Calculated properties

Crystal; Case; Method; Remark; Binding energy E_b of the iridium 4f7/2 level with respect to the Fermi energy after calibration to one experimental line [eV]; Ir 4f7/2 binding energy shift relative to the substrate peak [eV]; Ir 4f7/2 initial-state shift vs. the substrate line [eV]; Final-state contribution to the Ir 4f7/2 core-level shift relative to the substrate peak [eV]
pristine iridium (111) substrate; "surface Ir atom (bonded to 9 Ir, and to Br of the adsorbate; 0.1 Å above the adsorbate-free surface's top heavy atom) beside intact adsorbed HBr, θ = 0.98 nm⁻²"; r2SCAN ΔSCF on r2SCAN+rVV10 geometries; at best metastable, as a reacted form is lower; 60.53; -0.28; -0.31; 0.03